* Si3N4, recoiling Si atom, β-Si3N4 structure, bonded to 4 N, 182-atom cell at 0 K, kicked along [0.18 -0.36 0.18 -1], 49° from pointing at a bonded neighbour, on a line that passes 0.8 Å from the Si atom 4.1 Å ahead: r²SCAN molecular dynamics (remark: not checked against measurements) E_stored (relaxed defects, E_PKA = 67.5 eV) 9.49 eV, E_stored (relaxed defects, E_PKA = 74 eV) 12.15 eV
* Al2O3, recoiling Al atom, corundum structure, bonded to 6 O, 190-atom cell at 0 K, kicked along [1 -0.12 -0.88 -0.05], 38° from pointing at a bonded neighbour, on a line that passes 0.8 Å from the Al atom 2.7 Å ahead: r²SCAN molecular dynamics (remark: not checked against measurements) E_stored (relaxed defects, E_PKA = 81 eV) 11.68 eV, E_stored (relaxed defects, E_PKA = 88.7 eV) 11.49 eV
* ordered Si0.5Ge0.5 in No. 216, Ge knock-on, single 22.6 eV recoil along [-0.2 -1 -0.57] in a 144-atom cell at 0 K, 4-fold Si coordination, launched 29° from the vector to a bonded neighbour, initial line of flight passing 1.2 Å from the Si atom 2.1 Å ahead: HSE06 on r²SCAN geometries (remark: not checked against measurements) stored defect energy after relaxation 7.22 eV
* aluminum nitride (AlN) in No. 186, Al knock-on, wurtzite structure, bonded to 4 N, 192-atom cell at 0 K, kicked along [-0.7 1 -0.3 0.12], 50° from pointing at a bonded neighbour, on a line that passes 0.8 Å from the Al atom 3.0 Å ahead: r²SCAN molecular dynamics (remark: not checked against measurements) E_stored (relaxed defects, E_PKA = 39.1 eV) 11.65 eV, E_stored (relaxed defects, E_PKA = 42.8 eV) 11.66 eV
* magnesium oxide (MgO) in No. 225, O knock-on, 6-fold coordinated by Mg, 184 atoms in the cell, 0 K, knock-on direction ≈3° from [100] and 3° from an outward bond vector, Mg atom 2.1 Å ahead and 0.1 Å off that line: r²SCAN molecular dynamics (remark: not checked against measurements) E_stored (relaxed defects, E_PKA = 106 eV) 9.91 eV
* silicon carbide (SiC) in No. 186, Si knock-on, 4H polytype, single trajectory of a 24.8 eV PKA on one of the inequivalent sites, coordinated by 4 C, 192-atom supercell at 0 K, recoil direction about 3° from [10-10] and 17° from the direction to a bonded neighbor, impact parameter 0.5 Å with the C atom 1.8 Å ahead: HSE06 on r²SCAN geometries (remark: not checked against measurements) stored defect energy after relaxation 6.32 eV